HSE06 (relaxed in HSE06) run on H interstitial in amorphous In-Ga-Zn-O (In:Ga:Zn = 2:1:2), number of atoms: 161, sample index: 1, Fermi level: CBM, reference: ½H2 (remark: a learned potential made the glass; the activation energy is too high, to judge by measurements) finished: E_form,min + E_mig (long-range), charge +1 = 0.15 eV